Simulation summary

We ran PBEsol on trigonal Hf-V compound HfV₅ [P3̄m1, #164] (keeping the NbV₅ lattice) (remark: doubtful) and found that its e-ph resistivity at 300 K (I ∥ ab) is 91.15 μΩ cm, its phonon-limited electrical resistivity ρc at 300 K is 70.21 μΩ cm, its electron-phonon coupling strength λ is 1.768 and its average distance an electron travels between collisions at 300 K is 0.907 nm. When rhombohedral V-Ta compound V₂Ta₃ [R3̄m, #166] (keeping the V₂Mo₃ lattice) is calculated with r2SCAN, the e-ph resistivity at 300 K (I ∥ ab) is 24.80 μΩ cm, the phonon-limited electrical resistivity ρc at 300 K is 21.34 μΩ cm, the electron-phonon coupling strength λ is 0.882 and the average distance an electron travels between collisions at 300 K is 2.835 nm.